Calculated properties

PET-OMat-S (machine-learned potential) gives Pb₂CdSSe₂ (space group I4mm) a lowest optical phonon at the zone centre (negative if imaginary) of -36.48 cm⁻¹. r2SCAN+D3(BJ) predicts that a sheet of HfZrTaS₆ (space group Cm) (1 layer) has a density of states within about 0.2 eV of the Fermi level of 0.325 states/eV per atom. DFT-r2SCAN predicts that a Co substitutional on Al in Y₃AlO₆ (space group Cmc2₁) (1 in 4) has a calculated gap between filled and empty levels of 0.975 eV. PET-OMat-S (machine-learned potential) gives the (101̄0) surface plane of TiCu₂ (space group P6/mmm) (3.6 Å film) a surface energy of 2.02 J/m².